{"formula": "(101)-oriented RhMg₂Sc surface", "sg": "I4/mmm, tetragonal", "case": "terminated by Sc over Rh and, on the other side, terminated by Mg over Sc", "xc": "r2SCAN meta-GGA", "γ_avg [J/m2]": 1.34, "directionally averaged mean tensile surface stress f [N/m]": 0.7}
{"formula": "(10-10)-oriented FeNbB surface", "sg": "P-62m, hexagonal", "case": "terminated by Fe over FeNbB and, on the other side, terminated by B over Nb", "xc": "r2SCAN meta-GGA", "γ_avg [J/m2]": 3.43, "directionally averaged mean tensile surface stress f [N/m]": 2.7}